Calculations on Cu4SrF12 (#204) with DFT-r2SCAN yield a logarithmic volume derivative of the magnetic moment of -0.56 and a bulk modulus −V(∂P/∂V) of 42.2 GPa. Calculations on Sc2LaNa3Te6 (#12) with r2SCAN+rVV10 yield a magnitude of e²qQ/h at the Sc site of 1.39 MHz and a highest pure quadrupole resonance frequency of scandium of 0.297 MHz. Calculations on CrSiSe2F (P4/mmm) with DFT-r2SCAN yield a maximum sphere-projected spin moment of 4.12 μB. With DFT-r2SCAN, we obtain for CmSb3O9 (#63) a DOS effective mass md* of the conduction band of 0.34 mₑ, a 300 K effective density of conduction-band states NC of 4.9e+18 cm^-3, a separation between the lowest conduction band and the next one of the same spin of 1.21 eV, a hole mass of 2.4 mₑ, a valence-band density-of-states effective mass of 3.7 mₑ and a Nv at 300 K of 1.8e+20 cm^-3. Calculations on Pd2Sc2Si3 (#63) with DFT-r2SCAN yield a computed energy band gap of 0.00 eV. Calculations on TlEuOs2O8 (C2/c) with DFT-r2SCAN yield a Bader volume averaged over Tl sites of 25.0 Å³, a Bader volume averaged over Eu sites of 15.3 Å³, a Bader volume averaged over Os sites of 10.3 Å³ and a Bader volume averaged over O sites of 12.5 Å³. With r2SCAN+rVV10, we obtain for C13H21Cl2Ir (#2) an energy above the hull (EAH) of 65 meV/atom, an E_coh of 4.48 eV/atom, a mass per unit volume of 2.19 g/cm^3 and a formation enthalpy with spin-orbit coupling of -0.173 eV/atom. Calculations on ZrMn2Te4 (#12) with r2SCAN + spin-orbit coupling yield a magnetocrystalline anisotropy coefficient of 1.93 MJ/m³ and a MAE of 1.1 meV per magnetic atom. Calculations on GaBiNa2Br6 (#146) with r2SCAN shifted to the HSE06 gap + spin-orbit coupling yield a static index of refraction (electronic only) of 2.19, an electronic dielectric constant of 4.77, a refractive index at 589 nm of 2.52, a long-wavelength birefringence of 0.014, a birefringence Δn at 589 nm of 0.037 and an optical absorption edge at 1 μm⁻¹ (direct transitions only) of 1.81 eV. With r2SCAN+U, we obtain for TiFe2Ba3O8 (#40) a computed energy band gap of 2.08 eV. With DFT-HSE06, we obtain for CsLa(SO4)2 (P21/c) a computed direct band gap of 7.62 eV and a computed Eg^SOC of 7.53 eV. Calculations on Al8IrZr2 (#123) with DFT-r2SCAN yield a L* value of 76, a color coordinate a* of 3, a b* (CIELAB color) of 2 and a C* value in CIELAB color space of 3.